Formula & Space group & Functional & Volume after relaxation with a machine-learning interatomic potential instead of DFT [Å3/atom] & MLIP formation energy (MLIP-relaxed structure, no DFT relaxation) [eV per atom] & Machine-learned force field energy above the hull of competing phases (MLFF-optimised geometry, not optimised by DFT) [meV atom⁻¹] \\
\hline
Bi2OF4 & R-3m & a learned potential, on a structure that the potential relaxed and DFT didn't & 15.98 & -2.020 & 117 \\
orthorhombic Zr2MnNiPt2Sb3 & Imm2 & a learned potential, on a structure that the potential relaxed and DFT didn't & 20.14 & -0.741 & 30 \\
YC18F4 & P-62m & a learned potential, on a structure that the potential relaxed and DFT didn't & 10.42 & -0.747 & 143 \\
orthorhombic Rb2LiCl3 & Immm & a learned potential, on a structure that the potential relaxed and DFT didn't & 29.31 & -2.154 & 61 \\
orthorhombic OsSiTe & Pmn21 & a learned potential, on a structure that the potential relaxed and DFT didn't & 18.46 & -0.094 & 198 \\
Re2B & I4/mcm & a learned potential, on a structure that the potential relaxed and DFT didn't & 11.46 & -0.150 & 80 \\
cubic Pb2Sn2O7 & Fd-3m & a learned potential, on a structure that the potential relaxed and DFT didn't & 13.14 & -1.439 & 125 \\
cubic Tl2In3 & I-43d & a learned potential, on a structure that the potential relaxed and DFT didn't & 28.85 & 0.141 & 143 \\
triclinic K2SeS4 & P-1 & a learned potential, on a structure that the potential relaxed and DFT didn't & 28.44 & -0.683 & 19 \\
hexagonal CsNbTe2 & P-6m2 & a learned potential, on a structure that the potential relaxed and DFT didn't & 29.85 & -0.757 & 90 \\
orthorhombic YGeTe3 & Cmc21 & a learned potential, on a structure that the potential relaxed and DFT didn't & 32.98 & -0.873 & 6 \\
trigonal Ga2Zr3N5 & P3m1 & a learned potential, on a structure that the potential relaxed and DFT didn't & 11.88 & -1.238 & 181 \\